Simulation summary

According to MACE-MPA-0 (machine-learned potential), a (0001)-oriented Co<sub>2</sub>AuSn<sub>4</sub> surface (space group R-3m) (9.0 Å thick film) has a surface energy of 0.96 J/m2.
According to r²SCAN, the (11-20) surface of Hf3ZrCN2 (space group R3m) (6.4 Å film) has a surface energy of 2.62 J/m2.
At the WC level, the (100) surface of LaYBC2 (space group I4mm) (9.4 Å film) (remark: doubtful: it includes the strain energy of another functional's geometry) shows a surface energy of 1.72 J/m2.
At the rMS-RPBEl level, a (11-20)-oriented BaIrNiCu surface (space group R3m) (4.2 Å thick film) (remark: doubtful: it includes the strain energy of another functional's geometry) shows a surface energy of 1.26 J/m2.